Simulation summary

* Mn2Zn (I4/mmm): r2SCAN mean Bader charge (Mn) 0.23 e, mean Bader charge (Zn) -0.45 e
* YRh5Sn2 (Immm): r2SCAN plasma frequency 3.12 eV, rms Fermi velocity 2.73 ×10⁵ m/s, resistivity times mean free path 16.2 ×10⁻¹⁶ Ω m², lowest plasma frequency 2.70 eV, highest plasma frequency 3.62 eV, resistivity times mean free path along best axis 12.8 ×10⁻¹⁶ Ω m²
* C8H28Cl8N4O2Sn (P-1), Mössbauer hyperfine parameters of 119Sn: r²SCAN+rVV10 isomer shift against CaSnO3 or SnO2 (Sn) 0.67 mm/s, quadrupole splitting (Sn) 0.09 mm/s, field gradient Vzz (Sn) -1.05 ×10²¹ V/m², field gradient's asymmetry (Sn) 0.72
* RbNaTlF3 (P21/m): r2SCAN quadrupole coupling size (Na) 3.30 MHz, highest NQR line (Na) 1.89 MHz, field gradient Vzz (Tl) -14.8 ×10²¹ V/m², field gradient's asymmetry (Tl) 0.62